Compound	Symmetry	Case	Functional	Remark	Result	observed
gas-phase dissociation SnCl2(NHMe2)⁺ → SnCl(NHMe2) + Cl⁺	-	-	ωB97M-V//ωB97X-D3(BJ)	not checked against measurements	dissociation energy at 0 K 8.70 eV	-
B2 RuGa	-	-	PBEsol	-	lattice constant a 2.9902 Å	a = 3.01 Å (CsCl type)
amorphous InGaZnO4	-	O atom (bonded to 1 Ga and 2 Zn; 3.78 Å from the defect) at interstitial H (charge -1; as a hydroxyl; nearest metals Zn at 2.6 Å, Zn at 2.7 Å, In at 2.7 Å, Ga at 3.1 Å and Ga at 3.3 Å)	LAK on r²SCAN geometries	such values missed their lab check; a learned potential made the glass; metals trap two of the electrons, and in HSE06 such forms are almost never as stable as charge +1; includes a lasting rearrangement of the glass	quadrupole coupling C_Q of ¹⁷O 4.61 MHz	-
Ca-substituted wurtzite ZnO (33.3% cation-site substitution)	-	stress-free, one quasi-random Zn32Ca16O48 cell	r²SCAN+rVV10	-	volume per cation site 26.37 Å³; c/a ratio 1.514; mean internal parameter u 0.4009	-
H–Si(111) (one H on each surface Si)	-	ordered monolayer of the alkene C13H26 (Si-H* + R-CH=CH2 → Si-CH2CH2R*, R = undecyl)	r²SCAN+rVV10 on rev-vdW-DF2 geometries	this kind of calculation missed its lab check	packing density with the lowest energy per molecule (out of 3.13, 3.91 and 5.21) 3.91 molecules/nm²	-
dehydrated amorphous SiO2 with 1.4 free OH groups per nm² and strained, exposed Si atoms	-	reaction HfCp(NMe2)3 → Hf(C5H5)(NMe2)2* + NMe2* (opening one of the surface's Si-O bonds; HfCp(NMe2)3 = (cyclopentadienyl)tris(dimethylamido)hafnium), 1.45 nm² cell	optB88-vdW//r²SCAN+rVV10	r2SCAN+rVV10 missed its lab check on barriers; a lower path may exist; an unconfirmed saddle; one patch of a glass that a learned potential made; the slab has a lower form	transition-state energy (relative to the separated reactants) -2.36 eV	-
gas-phase pre-insertion complex of MoOCl4 and SiH2 leading to MoO(SiH2Cl)Cl3	-	singlet	ωB97X-D3(BJ)	-	Mo-Cl distance (bond that the reaction breaks) 2.44 Å; Mo-Cl Mayer bond order (bond that the reaction breaks) 0.68; Mo-Si distance (bond that the reaction forms) 3.15 Å; Mo-Si Mayer bond order (bond that the reaction forms) 0.28; Si-Cl distance (bond that the reaction forms) 2.30 Å; Si-Cl Mayer bond order (bond that the reaction forms) 0.61	-
Si(CH3)3(OSiH3) + H3PO4 → Si(CH3)3(OP(O)(OH)2) + SiH3(OH) in water	-	undissociated molecules at 1 mol/L in pure water, no explicit solvent	PBE0-D3(BJ)/SMD//B3LYP-D4	checked against only a few measurements	Gibbs energy of reaction at 25 °C -2.0 kJ/mol	-
alpha-Ge	-	substitutional Pt (PtGe), net spin 1 μB at charge +1 and 0 μB at charge 0	HISS	the spin is unsure; from an extrapolated curve; such barriers missed their lab check, and real ones can be far lower	classical capture barrier from the configuration-coordinate curves (hole capture at charge 0) 0.00 eV	-
Re on free-standing graphene with an O_4 divacancy (O substituting rim carbons)	-	-	rev-vdW-DF2 on r²SCAN+rVV10 geometries	the same calculation in r2SCAN+rVV10 missed its lab check; a second code binds it more weakly; a lower state that displaces an atom of the sheet isn't counted	binding energy (at its deepest site, against the free atom, positive if bound) 2.57 eV	-
gaseous WCl5(SMe2)⁺	-	singlet, cation of: pentachloro(dimethyl sulfide)tungsten	ωB97X-D3(BJ)	-	Hirshfeld charge on the W atom 0.57 e; least positive Hirshfeld charge on one Cl atom -0.03 e; most positive Hirshfeld charge on one Cl atom 0.06 e; Hirshfeld charge on the dimethyl sulfide ligand 0.40 e	-
amorphous Al2O3 with 7.2 OH/nm²	-	reaction [C2F3O2]* + Mo(CO)6 → [C2F3O2]Mo(CO)5* + CO at a full inhibitor layer of CF3COOH (bound by CF3COOH + OH* → C2O2F3* + H2O; 3.6 per nm²), less one molecule per cell,, 1.11 nm² cell	optB88-vdW//r²SCAN+rVV10	not checked against measurements; one patch of a glass that a learned potential made; the slab has a lower form	transition-state energy (relative to the separated reactants) 0.32 eV; activation barrier (from the adsorbed state) 1.48 eV; reaction energy (from the separated reactants to the adsorbed products) 0.15 eV; reaction energy (from the separated reactants to the separated products) 0.43 eV	-
monoclinic As2Se3	P2_1/c	Ti-on-As substitution (TiAs), on the 4e site with 3 Se neighbours at a mean 2.42 Å	r²SCAN+rVV10	this charge state isn't settled	distance from the Ti atom to its nearest neighbour, Se (charge -3) 2.50 Å; displacement of the Ti atom from the lattice site (charge -3) 0.80 Å	-
t-ZrO2	-	Mn-on-Zr substitution (MnZr)	DD-RSH-CAM	less sure for a partly filled d or f shell; this method missed its lab check	transition level above valence band (-2/-3) 6.34 eV; transition level below conduction band (-2/-3) 0.32 eV	-
isolated N⁰–Fe⁰ atom pair	-	lowest electronic state found, spin-unrestricted	scalar-relativistic r²SCAN	-	expectation value of S² (0.4 Å apart) 3.75; expectation value of S² (0.45 Å apart) 3.75; expectation value of S² (0.5 Å apart) 3.75; expectation value of S² (0.6 Å apart) 0.75; expectation value of S² (0.7 Å apart) 0.75; expectation value of S² (0.8 Å apart) 0.75	-
Ru	P6_3/mmc	in hydrostatic tension	r²SCAN	past the first instability in r2SCAN	hydrostatic tensile stress (at 10% mean linear strain) 47.4 GPa; hydrostatic tensile stress (at 12% mean linear strain) 49.1 GPa; hydrostatic tensile stress (at 14% mean linear strain) 49.4 GPa; hydrostatic tensile stress (at 16% mean linear strain) 48.7 GPa; hydrostatic tensile stress (at 18% mean linear strain) 47.4 GPa	-
wurtzite AlN	-	Y-on-Al substitution (YAl), neutral, 1e20 defects/cm³	PBEsol (partly with r²SCAN force constants) + T-matrix and Boltzmann transport	the same calculation in r2SCAN missed its lab check	mean phonon-defect scattering rate (2 THz) 3.0 ns⁻¹; mean phonon-defect scattering rate (3 THz) 70 ns⁻¹; mean phonon-defect scattering rate (4 THz) 430 ns⁻¹; mean phonon-defect scattering rate (6 THz) 94 ns⁻¹; mean phonon-defect scattering rate (8 THz) 95 ns⁻¹; mean phonon-defect scattering rate (12 THz) 61 ns⁻¹	-
CHCCH(a) → CHCC(a) + H(a) on the Mo(321) facet	-	-	harmonic transition-state theory on optB88-vdW//rev-vdW-DF2	the same calculation in rev-vdW-DF2 missed its lab check on barriers	log10 of the forward rate constant in s⁻¹ (200 °C) 7.3; log10 of the forward rate constant in s⁻¹ (300 °C) 8.4; log10 of the forward rate constant in s⁻¹ (400 °C) 9.2; log10 of the backward rate constant in s⁻¹ (300 °C, per site at unit coverages) 2.8	-
AP-stacked MoS2/WS2 vdW heterobilayer (bottom → top, AbA CbC)	-	sites lettered from the bottom, anions in capitals, strained to a common lattice, doped by two symmetric gates, carriers at 300 K, atoms held fixed	rev-vdW-DF2 with spin-orbit coupling	not checked against measurements	electronic free energy relative to AbA BaB stacking with 3×10¹³ electrons per cm² 18.71 meV per unit cell	-
gaseous MoMeCl⁻	-	sextet, anion of: chloro(methyl)molybdenum	B2GP-PLYP-D3(BJ)//ωB97X-D3(BJ)	-	electronic energy of the quartet relative to the sextet 0.61 eV	-
vacuum-separated HfO2 (100) slab containing 6 cation planes and constructed from the non-centrosymmetric orthorhombic structure (space group Pca2_1)	-	polar axis c, with 2 H2O taken up on each face per 25 Å² cell	r²SCAN+rVV10	not checked against measurements	effective coordination number in cation layer 1 (counted from the surface, mean of both faces) 6.6; effective coordination number in cation layer 2 (counted from the surface, mean of both faces) 6.7; effective coordination number in cation layer 3 (counted from the surface, mean of both faces) 6.8	-
reaction H2O2 + SiH4 → H2O + SiH3(OH) in aqueous solution	-	undissociated molecules at 1 mol/L in pure water, no explicit solvent	ωB97M-V/SMD//B3LYP-D4	checked against only a few measurements	Gibbs energy of reaction at 25 °C -412.6 kJ/mol; electronic energy of reaction -430.5 kJ/mol	-
gaseous TaCl5(PMe3)	-	name: pentachloro(trimethylphosphine)tantalum	B2GP-PLYP-D3(BJ)//ωB97X-D3(BJ)	not checked against measurements	vertical ionization energy 9.58 eV; adiabatic ionization energy 8.85 eV; vertical electron affinity 1.77 eV; adiabatic electron affinity 2.10 eV; anion vertical detachment energy 2.38 eV	-
the aqueous conversion of [Co(C2H4O7P2)(H2O)3]⁻ (octahedral, quintet, ligand bound by 1 alcohol O and 2 phosphoryl O, protonated at phosphoryl O) to [Co(C2H5O7P2)(OH)(H2O)3]⁻ (octahedral, singlet, ligand bound by 2 phosphoryl O, protonated at alcohol O and phosphoryl O)	-	balanced by liquid water; ligand, in any protonation state: 1-hydroxyethane-1,1-diphosphonate	LC-ωPBE-D3(BJ)/SMD//B3LYP-D4 with no outer waters	not checked against measurements; a ligand is largely a radical, so the oxidation state is only formal	standard Gibbs energy change at 25 °C 31.0 kJ/mol	-
gaseous BOF2	-	name: difluorooxoboron	ωB97M-V//ωB97X-D3(BJ)	-	O 2p share of the extra electron's orbital in the relaxed anion 85 %; F 2p share of the extra electron's orbital in the relaxed anion 8 %; B 2p share of the extra electron's orbital in the relaxed anion 5 %; root-mean-square radius of the extra electron's orbital in the relaxed anion 1.1 Å	-
NbC (niobium carbide)	Fm-3m	Co interstitial defect (Co_{i})	PBEsol on r²SCAN geometries	not checked against measurements; the ideal crystal is unstable in this method	solution energy (against bulk Co) 3.69 eV	-
gaseous TiCl3Br	-	name: bromotrichlorotitanium	CCSD(T)//ωB97X-D3(BJ)	not checked against measurements; a large triples correction	vertical electron affinity 2.25 eV; adiabatic electron affinity 2.75 eV; anion vertical detachment energy 3.14 eV	-
amorphous In-Ga-Zn oxide (In:Ga:Zn = 3:1:1)	-	In atom (neighbours O at 2.04, 2.19, 2.20 and 2.26 Å; nearest metal Ga at 3.02 Å; 2.04 Å from the defect) at an O vacancy (charge +1; the missing O was bonded to 2 In and 1 Ga; nearest metals Ga at 1.8 Å, In at 2.0 Å, In at 2.9 Å, In at 3.3 Å and Zn at 3.3 Å)	LAK on r²SCAN geometries	not checked against measurements; a learned potential made the glass; the isotropic part lacks core polarization; this form is never the stable one in HSE06	isotropic ¹¹⁵In hyperfine coupling 1971 MHz; principal ¹¹⁵In hyperfine value (smallest in size) 1914 MHz; principal ¹¹⁵In hyperfine value (middle in size) 1916 MHz; principal ¹¹⁵In hyperfine value (largest in size) 2083 MHz	-
Si2N2O	Cmc2_1	B–P defect pair (BSi–PSi), charge 0, atom: P with 1 O at 1.48 Å and 3 N at 1.68 Å, part of the defect	r²SCAN	-	Bader charge of P (ground state) 3.52 e	-
amorphous mixed oxide of indium, gallium and zinc in the atomic proportions 4:2:3	-	O atom (neighbours In at 2.05 Å (which has 5 O), In at 2.10 Å (5 O), In at 2.11 Å (6 O)), defect-free, quenched sample 2	HSE06 ΔSCF on r²SCAN geometries	not checked against measurements; a learned potential made the glass	core-level O 1s binding-energy shift (relative to its element's mean in the defect-free film) -0.34 eV	-
clean tungsten (110) surface	-	reaction MoCl5 → MoCl4* + Cl* at a full inhibitor layer of 1,3-diisopropylimidazol-2-ylidene (bound by IiPr → C9H15N2* + ½ H2; 1.3 per nm²), less one molecule per cell,, 1.48 nm² cell, gas at 10 Pa	transition-state theory on rev-vdW-DF2//r²SCAN+rVV10	not checked against measurements; from a constrained structure, not a true saddle; with estimated vibrations	log10 of the net rate per site in s⁻¹, ignoring competing reactions (250 °C) 4.1; log10 of the net rate per site in s⁻¹, ignoring competing reactions (400 °C) 4.1; log10 of the net rate per site in s⁻¹, ignoring competing reactions (550 °C) 4.0	-
gas-phase reaction Al(acac)(CH3)2 → Al(acac)(CH3) + CH3	-	acac: acetylacetonate	a collision-limit estimate on PBE0-D3(BJ) with Lindemann falloff	not checked against measurements	log10 of an upper bound on the rate constant in s⁻¹ (300 °C, in 100 Pa of N2) -10.8	-